crystal; space group; case; functional; density of states within about 0.4 eV of the Fermi level [states/eV per atom]
face-centered cubic metallic rhodium; -; Ni substitutional, site fraction 1/27; r2SCAN; 1.412
Mg5Rh6Sn; Cmmm; -; HSE06; 0.318
Hf3Zr2Se6Te4; P3m1; Ta substituting for Zr (site 1 of 2), 1 in 6; r²SCAN+D3(BJ); 0.252
Hf5TiC2N4; C2/m, #12; -; LDA; 0.285
Ca5InGa2; Fmmm, #69; neutral In on the Ca site (14-fold site), 32-atom simulation cell; BEEF-vdW; 0.771
V7Co6; R-3m; -; HSE06; 0.710
Nb3CN2; R32, #155; neutral vacant Nb site (site 1 of 2), 48-atom simulation cell; r2SCAN; 0.357
Y4Ag; I4/m; neutral Ag vacancy, 25-atom cell; r2SCAN; 1.320
HfNbIn; I4mm, #107; neutral vacant In site, 27-atom simulation cell; PBEsol; 0.895
La2Cu2Ga; P4/mbm, #127; -; LDA; 0.759
anti-CdI2-type dititanium monoxide; -; -; PBEsol; 0.429
Be12W; I4/mmm, #139; neutral vacant Be site (10-fold site), 52-atom simulation cell; PBEsol; 0.157